Computed values

adsorbed MoO2Cl2 on bare W(110), coverage 0.88 per nm², intact by rev-vdW-DF2 (remark: the same calculation in r2SCAN+rVV10 missed its lab check; partly dissociated, with a bond stretched by over 18%; at best metastable, as a reacted form is lower in r2SCAN+rVV10) -> ΔE_ads (negative means binding) -4.60 eV
HI on the (111) surface of rhodium by rev-vdW-DF2 (remark: this method missed its lab check; some starts fell apart, so it may be short-lived) -> binding energy to the surface (negative if bound) -0.76 eV
BF3 adsorbed on fluorinated monoclinic HfO2(-111), with 18.3 F per nm², coverage 0.76 per nm², intact by RPBE-D3//r²SCAN+rVV10 (remark: not checked against measurements; the surface is metastable, as it has a lower form; a bond of the surface opens) -> ΔE_ads (negative means binding) 0.00 eV
Ni(CH2CHCH2)2 on the (111) surface of nickel by r²SCAN+rVV10//rev-vdW-DF2 (remark: the same calculation in rev-vdW-DF2 missed its lab check) -> binding energy to the surface (negative if bound) -2.34 eV, ΔE_f (vs. Ni(s), CH4(g), H2(g)) 5.72 eV
Ti(OiPr)4 adsorbed on amorphous Si3N4 with 4.3 NH2 and 4.3 NH per nm², coverage 0.43 per nm², intact by rev-vdW-DF2//r²SCAN+rVV10 (remark: not checked against measurements; partly dissociated, with a bond stretched by over 18%; one small patch, and a learned potential made the glass; the surface is metastable, as it has a lower form; a bond of the surface opens) -> ΔE_ads (negative means binding) -1.41 eV
Hf(NMe2)4 adsorbed on Si0.5Ge0.5(100)-(2×1), with one Cl on each dimer atom, coverage 0.82 per nm², intact by r²SCAN+rVV10 (remark: not checked against measurements; one random arrangement of the alloy; at best metastable, as a reacted form is lower in r2SCAN+rVV10) -> ΔE_ads (negative means binding) -0.70 eV
SiO adsorbate on the Al/Co-terminated CoAl(110) facet by rev-vdW-DF2 (remark: this method missed its lab check) -> binding energy to the surface (negative if bound) -2.79 eV, formation energy (gas-phase references: H2O, SiH4, H2) -1.48 eV
HBr adsorbate on non-crystalline Al2O3 with an areal density of 7.2 OH groups per nm², coverage 0.90 per nm², intact by HSE06-D3//r²SCAN+rVV10 (remark: not checked against measurements; one small patch, and a learned potential made the glass; the surface is metastable, as it has a lower form; at best metastable, as a reacted form is lower in r2SCAN+rVV10) -> ΔE_ads (negative means binding) -0.54 eV
freestanding MoS2 monolayer with adsorbed C2H2, coverage 0.72 per nm², intact by rev-vdW-DF2//r²SCAN+rVV10 (remark: not checked against measurements) -> ΔE_ads (negative means binding) -0.15 eV
atomic H adsorbed on GaN(0001), with three F for every four top Ga atoms, coverage 0.95 per nm² by rev-vdW-DF2//r²SCAN+rVV10 (remark: not checked against measurements; distant slab atoms move, so it may depend on the cell's size; the slab has an unscreened polarization field; a bond of the surface opens) -> ΔE_ads (negative means binding) -1.89 eV, E_ads (vs. ½ H2) 0.54 eV
CO/wz-ZnO(10-10) (clean), coverage 0.75 per nm², intact by ωB97M-V//r²SCAN+rVV10 -> ΔE_ads (negative means binding) -0.50 eV
SiClI3 bound to the Si-terminated (210) face of TiSi (unit cell with b < c < a) by rev-vdW-DF2 (remark: this method missed its lab check; an adsorbate has partly split; some starts fell apart, so it may be short-lived) -> binding energy to the surface (negative if bound) -2.34 eV, formation energy relative to HCl(g), SiH4(g), HI(g) and H2(g) -5.09 eV
MeSH adsorbed on Si(100)-(2×1), with one Cl on each dimer atom, coverage 0.85 per nm², intact by ωB97M-V//r²SCAN+rVV10 (remark: not checked against measurements) -> ΔE_ads (negative means binding) -0.24 eV
OH adsorbed on fluorinated β-Ga2O3(010), with 2.9 terminal F and 8.7 bridging F per nm², coverage 0.73 per nm², intact by ωB97M-V//r²SCAN+rVV10 (remark: not checked against measurements; the surface is metastable, as it has a lower form) -> ΔE_ads (negative means binding) -1.28 eV
GeH4 on clean C54-TiSi2(001), coverage 0.64 per nm², intact by r²SCAN+rVV10 (remark: not checked against measurements; partly dissociated, with a bond stretched by over 18%; the thin slab distorts; the surface is metastable, as it has a lower form; at best metastable, as a reacted form is lower in r2SCAN+rVV10) -> ΔE_ads (negative means binding) -0.58 eV
CF2O on the (110) surface of molybdenum by RPBE//rev-vdW-DF2 (remark: the same calculation in rev-vdW-DF2 missed its lab check; some starts fell apart, so it may be short-lived) -> binding energy to the surface (negative if bound) -0.50 eV, formation energy relative to H2O(g), CH4(g), HF(g) and H2(g) 2.49 eV
SiCl4 adsorbate on bixbyite In2O3(111) bearing 3.4 bridging F per nm² from fluorination, coverage 0.56 per nm², intact by RPA+rSE@PBEsol//r²SCAN+rVV10 (remark: not checked against measurements; at best metastable, as a reacted form is lower in r2SCAN+rVV10; a bond of the surface opens) -> ΔE_ads (negative means binding) -0.88 eV
Ni(PF3)4(ads) on (Ni,Si)-terminated NiSi(111) (Si precoverage = 2.6 atoms/nm²), 1.54 nm² cell by r²SCAN+rVV10//rev-vdW-DF2 (remark: the same calculation in rev-vdW-DF2 missed its lab check on clean surfaces) -> binding energy to the surface (negative if bound) -0.63 eV, adsorption energy relative to that on the clean surface (positive = destabilized) 0.00 eV
NO adspecies on the Si termination of Mo5Si3(110) by r²SCAN+rVV10//rev-vdW-DF2 (remark: the same calculation in rev-vdW-DF2 missed its lab check) -> binding energy to the surface (negative if bound) -2.88 eV, formation energy (gas-phase references: NH3, H2O, H2) 1.58 eV
Ni(iPr-amd)2 adsorbed on Al/Ni-terminated NiAl(110) precovered with 8.5 H per nm², 1.64 nm² cell, iPr-amd: N,N'-diisopropylacetamidinate by r²SCAN+rVV10//rev-vdW-DF2 (remark: the same calculation in rev-vdW-DF2 missed its lab check on clean surfaces) -> binding energy to the surface (negative if bound) -1.13 eV
tBuCOOH adsorbed on Ru(0001), with a quarter layer of O in hcp hollows (2×2), coverage 0.99 per nm², intact by rev-vdW-DF2 (remark: not checked against measurements) -> ΔE_ads (negative means binding) -1.35 eV
CH3CH(CH3)NC(CH3)NC(CH3)CH3 adsorbed on Co/Si-terminated CoSi(100) by rev-vdW-DF2 (remark: this method missed its lab check) -> binding energy to the surface (negative if bound) -2.72 eV, formation energy (gas-phase references: CH4, NH3, H2) 5.18 eV
AlMe3 adsorbed on α-quartz SiO2(0001) with 9.7 geminal silanols per nm², coverage 0.70 per nm², intact by ωB97M-V//r²SCAN+rVV10 (remark: the same calculation in r2SCAN+rVV10 missed its lab check; counts from the monomer, though the vapour can be largely dimers) -> ΔE_ads (negative means binding) -0.99 eV
CF2 adsorbed on chlorinated rutile TiO2(110) with 2.6 terminal and 2.6 bridging Cl per nm², coverage 0.87 per nm², intact by r²SCAN+rVV10 (remark: not checked against measurements; the gap nearly closes, so it's sensitive to the cell and method; depends on the slab's thickness; a bond of the surface opens) -> ΔE_ads (negative means binding) -1.53 eV
Mo(NMe2)4 adsorbed on amorphous Si2N2O with 1.7 NH2, 3.4 OH and 3.4 NH per nm², coverage 0.85 per nm², intact by HSE06-D3//r²SCAN+rVV10 (remark: not checked against measurements; one small patch, and a learned potential made the glass; the surface is metastable, as it has a lower form) -> ΔE_ads (negative means binding) -0.93 eV
SiHF3 adspecies on the Si termination of NbSi2(10-12) by optB88-vdW//rev-vdW-DF2 (remark: the same calculation in rev-vdW-DF2 missed its lab check; some starts fell apart, so it may be short-lived) -> binding energy to the surface (negative if bound) -0.30 eV, formation energy (gas-phase references: HF, SiH4, H2) -4.37 eV
O2 adsorbed on bare hexagonal La2O3(0001), coverage 0.83 per nm², intact by ωB97M-V//r²SCAN+rVV10 (remark: not checked against measurements) -> ΔE_ads (negative means binding) -0.15 eV
Hf(OiPr)4 adsorbed on TiN(111), with a full layer of NH in the places of the next N, coverage 0.68 per nm², intact by rev-vdW-DF2 (remark: not checked against measurements; an idealized termination; counts from the monomer, though the vapour can be largely dimers) -> ΔE_ads (negative means binding) -1.15 eV
N2O/RuAl(110), clean surface, coverage 1.00 per nm², intact by r²SCAN+rVV10 (remark: this method missed its lab check; at best metastable, as a reacted form is lower in r2SCAN+rVV10) -> ΔE_ads (negative means binding) -1.18 eV
MeNH2 adsorbed on bare monoclinic ZrO2(-111), coverage 0.75 per nm², intact by RPBE-D3//r²SCAN+rVV10 -> ΔE_ads (negative means binding) -1.32 eV
freestanding WSe2 monolayer with adsorbed MoF6, coverage 0.66 per nm², intact by r²SCAN+rVV10 (remark: not checked against measurements; the gap nearly closes, so it's sensitive to the cell and method) -> ΔE_ads (negative means binding) -0.41 eV
adsorbed WCl5 on bare Ir(111), coverage 0.98 per nm², intact by vdW-DF2 (remark: the same calculation in r2SCAN+rVV10 missed its lab check) -> ΔE_ads (negative means binding) -1.86 eV